Computed values

compound  space group  case  experiment  theory  remark  result
zinc-blende AlP  -  -0.5% biaxial strain in the (110) plane  unstrained AlP (zincblende, F-43m): electron mobility 80 cm²/(V s) (300 K, high purity)  PBEsol on HSE06 bands + SOC  -  directionally averaged electron mobility at room temperature 558.8 cm²/Vs; average electron mobility in the strained plane at room temperature 505.3 cm²/Vs; electron mobility μ_e normal to the strain plane at room temperature 665.7 cm²/Vs; μ_h (300 K, directional average) 121.8 cm²/Vs; average μ_h in the strain plane at room temperature 155.3 cm²/Vs; out-of-plane hole mobility at room temperature (normal to the strain plane) 54.70 cm²/Vs
Li5PS  P4/mmm  -  -  PBEsol on HSE06 bands + SOC  -  directionally averaged electron mobility at room temperature 73.77 cm²/Vs; electron mobility in the ab plane at room temperature 73.23 cm²/Vs; electron mobility μ_e in the c direction at room temperature 74.84 cm²/Vs; μ_h (300 K, directional average) 36.10 cm²/Vs; basal-plane hole mobility at room temperature 52.47 cm²/Vs; out-of-plane (c-axis) hole mobility at room temperature 3.354 cm²/Vs
ZnYAsO  #166  -  -  PBEsol on HSE06 bands + SOC  -  directionally averaged electron mobility at room temperature 158.6 cm²/Vs; electron mobility in the ab plane at room temperature 132.5 cm²/Vs; electron mobility μ_e in the c direction at room temperature 210.6 cm²/Vs; μ_h (300 K, directional average) 131.7 cm²/Vs; basal-plane hole mobility at room temperature 183.8 cm²/Vs; out-of-plane (c-axis) hole mobility at room temperature 27.53 cm²/Vs
TiSiC2  R3m  -  -  PBEsol on HSE06 bands + SOC  doubtful  directionally averaged electron mobility at room temperature 80.09 cm²/Vs; electron mobility in the ab plane at room temperature 86.17 cm²/Vs; electron mobility μ_e in the c direction at room temperature 67.92 cm²/Vs
half-Heusler SnPdHf  #216  +1.2% biaxial strain in the (111) plane  -  PBEsol on HSE06 bands + SOC  -  directionally averaged electron mobility at room temperature 210.2 cm²/Vs; average electron mobility in the strained plane at room temperature 216.8 cm²/Vs; electron mobility μ_e normal to the strain plane at room temperature 196.8 cm²/Vs; μ_h (300 K, directional average) 180.0 cm²/Vs; average μ_h in the strain plane at room temperature 94.87 cm²/Vs; out-of-plane hole mobility at room temperature (normal to the strain plane) 350.4 cm²/Vs
InS  Pnnm  -1.6% biaxial strain in the (001) plane  unstrained InS (orthorhombic, Pnnm): electron mobility 50 cm²/(V s)  PBEsol on HSE06 bands + SOC  -  directionally averaged electron mobility at room temperature 129.0 cm²/Vs; average electron mobility in the strained plane at room temperature 143.2 cm²/Vs; electron mobility μ_e normal to the strain plane at room temperature 100.8 cm²/Vs; μ_h (300 K, directional average) 77.60 cm²/Vs; average μ_h in the strain plane at room temperature 77.22 cm²/Vs; out-of-plane hole mobility at room temperature (normal to the strain plane) 78.35 cm²/Vs
YRbTe₂  #166  -  -  PBEsol on HSE06 bands + SOC  -  directionally averaged electron mobility at room temperature 33.77 cm²/Vs; electron mobility in the ab plane at room temperature 38.02 cm²/Vs; electron mobility μ_e in the c direction at room temperature 25.27 cm²/Vs; μ_h (300 K, directional average) 54.64 cm²/Vs; basal-plane hole mobility at room temperature 74.27 cm²/Vs; out-of-plane (c-axis) hole mobility at room temperature 15.39 cm²/Vs
GaSb  -  -  electron mobility 4000 cm²/(V s) (sphalerite, 298 K), hole mobility 880 cm²/(V s) (zincblende, 1e+17 carriers per cm³, 300 K)  PBEsol on HSE06 bands + SOC  -  directionally averaged electron mobility at room temperature 48770 cm²/Vs; μ_h (300 K, directional average) 954.4 cm²/Vs
ordered Sc₀.₅In₀.₅N  #166  +1.6% biaxial strain in the (0001) plane  -  PBEsol on HSE06 bands + SOC  -  directionally averaged electron mobility at room temperature 212.7 cm²/Vs; average electron mobility in the strained plane at room temperature 205.1 cm²/Vs; electron mobility μ_e normal to the strain plane at room temperature 227.8 cm²/Vs; μ_h (300 K, directional average) 81.86 cm²/Vs; average μ_h in the strain plane at room temperature 61.81 cm²/Vs; out-of-plane hole mobility at room temperature (normal to the strain plane) 122.0 cm²/Vs
B₂NP  #122  -3.6% biaxial strain in the (001) plane  -  PBEsol on HSE06 bands + SOC  -  directionally averaged electron mobility at room temperature 1090 cm²/Vs; electron mobility μ_e normal to the strain plane at room temperature 1590 cm²/Vs; μ_h (300 K, directional average) 308.6 cm²/Vs; average μ_h in the strain plane at room temperature 286.5 cm²/Vs
MgZnTe2  P3m1  -  -  PBEsol on HSE06 bands + SOC  -  directionally averaged electron mobility at room temperature 639.8 cm²/Vs; electron mobility in the ab plane at room temperature 690.1 cm²/Vs; electron mobility μ_e in the c direction at room temperature 539.1 cm²/Vs; μ_h (300 K, directional average) 75.78 cm²/Vs; basal-plane hole mobility at room temperature 93.54 cm²/Vs; out-of-plane (c-axis) hole mobility at room temperature 40.24 cm²/Vs
ordered In₀.₅Ga₀.₅BN₂  #121  +0.8% uniaxial strain along [001]  -  PBEsol on HSE06 bands + SOC  -  directionally averaged electron mobility at room temperature 587.5 cm²/Vs; μ_n (∥ stress, 300 K) 615.7 cm²/Vs; mean transverse electron mobility (⊥ to the loading axis, 300 K) 573.4 cm²/Vs; μ_h (300 K, directional average) 86.32 cm²/Vs; hole mobility along the stress direction at room temperature 85.26 cm²/Vs; average hole mobility perpendicular to the stress at room temperature 86.85 cm²/Vs
Al₂In₂N₃As  #5  -  -  PBEsol on HSE06 bands + SOC  -  directionally averaged electron mobility at room temperature 1283 cm²/Vs; μ_h (300 K, directional average) 113.4 cm²/Vs
BS  #160  -  -  PBEsol on HSE06 bands + SOC  -  directionally averaged electron mobility at room temperature 92.33 cm²/Vs; electron mobility in the ab plane at room temperature 126.3 cm²/Vs; electron mobility μ_e in the c direction at room temperature 24.48 cm²/Vs; μ_h (300 K, directional average) 121.8 cm²/Vs; basal-plane hole mobility at room temperature 59.21 cm²/Vs; out-of-plane (c-axis) hole mobility at room temperature 246.8 cm²/Vs
Sc3InN4  I4/mmm  at 6 GPa  -  PBEsol on HSE06 bands + SOC  -  directionally averaged electron mobility at room temperature 461.8 cm²/Vs; electron mobility in the ab plane at room temperature 649.1 cm²/Vs; electron mobility μ_e in the c direction at room temperature 87.06 cm²/Vs; μ_h (300 K, directional average) 171.5 cm²/Vs; basal-plane hole mobility at room temperature 256.4 cm²/Vs; out-of-plane (c-axis) hole mobility at room temperature 1.651 cm²/Vs
ZnTe  F-43m  +2.4% uniaxial strain along [110]  ZnTe (F-43m): hole mobility 0.01 m²/(V s), or 100 cm²/(V s) (300 K, p-type); unstrained ZnTe (zincblende, F-43m): electron mobility 340 cm²/(V s) (300 K, intrinsic)  PBEsol on HSE06 bands + SOC  -  directionally averaged electron mobility at room temperature 1207 cm²/Vs; μ_n (∥ stress, 300 K) 1217 cm²/Vs; mean transverse electron mobility (⊥ to the loading axis, 300 K) 1202 cm²/Vs; μ_h (300 K, directional average) 189.2 cm²/Vs; hole mobility along the stress direction at room temperature 112.2 cm²/Vs; average hole mobility perpendicular to the stress at room temperature 227.7 cm²/Vs